First-principles data

Compound  Symmetry  System  Theory  Result
rhombohedral Sn2CaN2  R-3m, No. 166  -  r²SCAN+rVV10  average volume per atom 18 Å³/atom
monoclinic BiLa3O2S4  P21/m, No. 11  -  r²SCAN+rVV10  formation energy per atom -2.4 eV per atom
triclinic Fe3Cu2S10  P1, No. 1  (001)-oriented surface  RPBE  COOH adsorption energy using the revised PBE functional of Hammer, Hansen and Nørskov -0.12 eV; HCOO adsorption energy using the revised PBE functional of Hammer, Hansen and Nørskov -0.30 eV; DFT-RPBE adsorption energy of COOH relative to that of HCOO 0.17 eV
orthorhombic NbTaHf2C4  Imma, No. 74  -  r2SCAN  D_calc 11.97 g/cm³; decomposition energy (negative if stable) 0 meV/atom; E_coh per atom 8.10 eV per atom; D(EF) 0.30 per eV per atom
monoclinic AlInS2  C2/c, No. 15  -  HSE06  theoretical VBM–CBM gap 2.3 eV
monoclinic Sc3K3PoSe5  Cm, No. 8  -  r2SCAN  net magnetization 0.0 μB/atom
Li2Be2O3  P43212  -  HSE06  theoretical VBM–CBM gap 7.7 eV
tetragonal MnZnTeO6  P42nm, No. 102  element: O  r²SCAN+U  O vacancy formation energy E_vac at the surface -0.46 eV
SrCd2As2  P-3m1  neutral Sr vacancy  r²SCAN+rVV10  total magnetic moment change ΔM upon vacancy formation 0.00 μB
trigonal ThSi3N  P-3m1, No. 164  point defect V_N×  r2SCAN  total magnetic moment change ΔM upon vacancy formation 0.00 μB
Mg6NiFeO8  Immm  -  r²SCAN+U  max. atomic moment 3.46 μB; μ_0M_s 0.00 T; energy of the lowest non-ferromagnetic order relative to the ferromagnetic state -3 meV per magnetic atom
monoclinic Pd5Ti2  C2/c, No. 15  (51-1)-oriented surface  r2SCAN  specific surface energy 1.8 J m⁻²
tetragonal GaInIrNiAc  P4/nmm, No. 129  -  r2SCAN  formation energy per atom -0.6 eV per atom
CoNi3As8  R-3  -  r2SCAN  D_calc 7.33 g/cm³; decomposition energy (negative if stable) 51 meV/atom; E_coh per atom 3.70 eV per atom; D(EF) 0.27 per eV per atom
trigonal TiAgIO6  P312, No. 149  -  r2SCAN  net magnetization 0.0 μB/atom
CaVO2  I41/amd  -  r²SCAN+U  D_calc 4.34 g/cm³; decomposition energy (negative if stable) 64 meV/atom